Computed values

Crystal; Symmetry; Functional; Remark; ω_max(Γ) [cm^-1]
Hf6CNO; P312, no. 149; r2SCAN; without LO-TO splitting; 602